DFT results

Task: estimate the LAK result for ordered chalcopyrite SnZnP₂.
Answer: theoretical smallest direct gap 1.742 eV
Experimentally, it has a band gap of 1.45 eV (chalcopyrite, 300 K, direct, undoped).

Task: estimate the HSE result for ordered ZnTe₀.₅Se₀.₅ (space group Cm, No. 8) (+0.8% (001) biaxial strain).
Answer: theoretical smallest direct gap 2.060 eV
In experiments on unstrained ZnTe0.5Se0.5 (alloy, F-43m), the band gap is 2.3 eV.